| Formula | Symmetry | Functional | Result |
|---|---|---|---|
| Sr2CaUS6 | P2_1/c | r²SCAN+rVV10 | dNN(U–S) 2.54 Å; dNN(Ca–S) 2.75 Å; dNN(Sr–S) 2.96 Å |
| Sr4Ir3C5 | C2/m | r²SCAN | nearest-neighbour spacing d(C–C) 1.29 Å; dNN(Ir–C) 1.95 Å; dNN(Sr–C) 2.73 Å |
| Pd20Sb7 | R-3 | r²SCAN | dNN(Pd–Sb) 2.63 Å |
| Y4CoRh | C2/c | r²SCAN | dNN(Y–Co) 2.81 Å; dNN(Y–Rh) 2.83 Å |
| RbNa2AlH6 | R3 | r²SCAN | dNN(Al–H) 1.76 Å; dNN(Na–H) 2.18 Å; dNN(Rb–H) 2.61 Å |
| HfTa4Nb2 | Ama2 | r²SCAN | nearest-neighbour spacing d(Nb–Nb) 2.54 Å; nearest-neighbour spacing d(Ta–Ta) 2.78 Å; dNN(Hf–Nb) 2.80 Å |
| AgZnAl2 | P4mm | r²SCAN | dNN(Zn–Al) 2.77 Å; nearest-neighbour spacing d(Ag–Ag) 2.82 Å; nearest-neighbour spacing d(Al–Al) 2.82 Å |
| C6H4BO2Br | C2/c | r²SCAN+rVV10 | dNN(C–H) 1.08 Å; dNN(B–O) 1.38 Å; nearest-neighbour spacing d(C–C) 1.38 Å; dNN(B–Br) 1.90 Å |
| RaSrSmCu3O6 | P4mm | r²SCAN | dNN(Cu–O) 1.79 Å; dNN(Sm–O) 2.43 Å; dNN(Sr–O) 2.75 Å; dNN(Ra–O) 2.79 Å |
| Na2PbPuSe4 | P2/m | r²SCAN+rVV10 | dNN(Pu–Se) 2.80 Å; dNN(Na–Se) 2.95 Å; dNN(Pb–Se) 3.02 Å |
| antiperovskite Ce3AlN | Pm-3m | r²SCAN | dNN(Ce–N) 2.46 Å; dNN(Ce–Al) 3.47 Å |
| Tl2NpGeSe4 | P2/m | r²SCAN+rVV10 | dNN(Np–Se) 2.78 Å; dNN(Ge–Se) 2.82 Å; dNN(Tl–Se) 3.26 Å |
| BiIn2Te4 | I4/m | r²SCAN+rVV10 | dNN(In–Te) 2.82 Å; dNN(Bi–Te) 3.16 Å |
| Ce4C4Br3 | P-1 | r²SCAN | nearest-neighbour spacing d(C–C) 1.31 Å; dNN(Ce–C) 2.34 Å; dNN(Ce–Br) 2.94 Å |
| YScNi | C2/m | r²SCAN | dNN(Sc–Ni) 2.59 Å; dNN(Y–Ni) 2.82 Å |
| LaMg2As2 | P-3m1 | r²SCAN | dNN(Mg–As) 2.64 Å; dNN(La–As) 3.16 Å |